First-principles data

| compound | symmetry | system | theory | remark | result |
|---|---|---|---|---|---|
| LiBi2NbO6 | R3 | R3 order with 67% unlike pairs | DFT-PBEsol | doubtful: a label or description may not fit the structure that was computed | mean atomic volume 13.6 Å^3/atom |
| MgO | Pm-3m, No. 221 | at a pressure of 8 GPa | TPSS | - | hole effective mass (harmonic mean over directions) 1.111 m0 |
| UV2 | Fd-3m, No. 227 | - | N12 | - | calculated band gap 0.00 eV |
| ZnBeSeTe | P3m1, No. 156 | - | DFT-r2SCAN | - | average electron effective mass 0.19 m0 |
| MgCo6As4 | P-6m2, No. 187 | - | BEEF-vdW | - | mean atomic volume 13.1 Å^3/atom |
| Ru4Ni5 | I4/mmm, No. 139 | - | r²SCAN+rVV10 | - | E_f 0.17 eV per atom |
| C4H4FN3O | P2_1/c, No. 14 | at a pressure of 2 GPa | DD-r²SCANH | - | calculated band gap 5.71 eV |
| Y2Pt3PdAl2 | P3m1 | -1.5% uniaxial strain along [0001] | MACE-MPA-0 (machine-learned potential) | - | mean atomic volume 19.0 Å^3/atom |